Calculated properties

Compound; System; Method; Remark; Total electron-impact ionization cross section at 200 eV [Å²]; Total electron-impact ionization cross section at 500 eV [Å²]; Total electron-impact ionization cross section at 1000 eV [Å²]
gaseous BFCl2; name: dichlorofluoroborane; binary-encounter-Bethe (BEB) theory on Hartree-Fock orbitals with an ωB97M-V threshold; not checked against measurements; 6.47; 3.88; 2.37
gaseous PF3; name: phosphorus trifluoride; binary-encounter-Bethe (BEB) theory on Hartree-Fock orbitals with an ωB97M-V threshold; not checked against measurements; 4.75; 3.14; 2.00
gaseous CrOF3; name: trifluorooxochromium; binary-encounter-Bethe (BEB) theory on Hartree-Fock orbitals with an ωB97M-V threshold; "not checked against measurements; its ionization threshold is unsure; Hartree-Fock's electronic state may differ from DFT's"; 6.09; 4.19; 2.71
gaseous SnF4(NH3); name: amminetetrafluorotin; binary-encounter-Bethe (BEB) theory on Hartree-Fock orbitals with an ωB97M-V threshold; not checked against measurements; 8.17; 5.35; 3.39
gaseous SO2; name: sulfur dioxide; binary-encounter-Bethe (BEB) theory on Hartree-Fock orbitals with an ωB97M-V threshold; not checked against measurements; 4.29; 2.69; 1.67
gaseous AlF3(C2H4); name: (ethylene)trifluoroaluminium; binary-encounter-Bethe (BEB) theory on Hartree-Fock orbitals with an ωB97M-V threshold; not checked against measurements; 8.06; 5.13; 3.22
gaseous BrF4; name: bromine tetrafluoride; binary-encounter-Bethe (BEB) theory on Hartree-Fock orbitals with an ωB97M-V threshold; not checked against measurements; 6.24; 4.17; 2.67
gaseous NHF2; name: difluoroamine; binary-encounter-Bethe (BEB) theory on Hartree-Fock orbitals with an ωB97M-V threshold; not checked against measurements; 3.71; 2.47; 1.58
gaseous OsO4; name: osmium tetroxide; binary-encounter-Bethe (BEB) theory on Hartree-Fock orbitals with an ωB97M-V threshold; "not checked against measurements; its ionization threshold is unsure; Hartree-Fock's electronic state may differ from DFT's"; 7.60; 4.90; 3.08
gaseous BO; name: boron monoxide; binary-encounter-Bethe (BEB) theory on Hartree-Fock orbitals with an ωB97M-V threshold; not checked against measurements; 2.53; 1.55; 0.962
gaseous WF4Cl2; name: dichlorotetrafluorotungsten; binary-encounter-Bethe (BEB) theory on Hartree-Fock orbitals with an ωB97M-V threshold; "not checked against measurements; Hartree-Fock's electronic state may differ from DFT's"; 10.7; 6.83; 4.28
gaseous SnF3(OH); name: trifluoro(hydroxo)tin; binary-encounter-Bethe (BEB) theory on Hartree-Fock orbitals with an ωB97M-V threshold; not checked against measurements; 6.43; 4.22; 2.68
gaseous FNO2; name: nitryl fluoride; binary-encounter-Bethe (BEB) theory on Hartree-Fock orbitals with an ωB97M-V threshold; not checked against measurements; 4.30; 2.86; 1.82
gaseous GeF4(OH2); name: aquatetrafluorogermanium; binary-encounter-Bethe (BEB) theory on Hartree-Fock orbitals with an ωB97M-V threshold; not checked against measurements; 7.46; 4.96; 3.17
gaseous SeOF2; name: difluorooxoselenium; binary-encounter-Bethe (BEB) theory on Hartree-Fock orbitals with an ωB97M-V threshold; not checked against measurements; 5.36; 3.48; 2.20